First-principles data

Crystal, Space group, Theory, Remark, Formation energy [eV/atom], experiment
LaCo2Ag, P4/mmm, SCAN+rVV10, doubtful: it relaxed to a cell whose proportions differ from the given one's by over 8%, 0.33, -
Mg3CuAg2, P4/mmm, PET-MAD-S 1.6 (machine-learned potential), -, -0.16, -
Al6NP4As, P3m1, PBEsol, -, -0.51, -
Mo2CuRh, Pmm2, r2SCAN, -, 0.03, -
ZrHfGe2Sb2, P4mm, PBEsol, -, -0.62, -
Ru2GeO, R3m, r2SCAN, -, -0.17, -
LaPdAs, P6_3/mmc, SevenNet-l3i5 (machine-learned potential), -, -1.27, -
TlRbHgTe, F-43m, PBEsol, -, -0.42, -
calcium zirconium trioxide (CaZrO3), R3c, PBEsol, -, -3.37, CaZrO3 (Pnma): formation enthalpy -1766.9 kJ/mol (298 K)
Hg6SeSTe4, C2, vdW-DF3-opt2, doubtful: it includes the strain energy of another functional's geometry, -0.09, -
WMoS3Te, P3m1, r2SCAN, doubtful: it includes the strain energy of another functional's geometry, -0.69, -
V4Al3, I4/mmm, PET-OMat-S (machine-learned potential), -, -0.19, -
CdTi2C, R3m, r²SCAN+SOC, -, -0.65, -
MgLaNO, P4/mmm, RPA@r²SCAN, -, -1.85, -
K2H6GeO6, R-3, RPA@r²SCAN, -, -1.44, -
Ba2CaScSb2, P-4m2, PBEsol, -, -0.80, -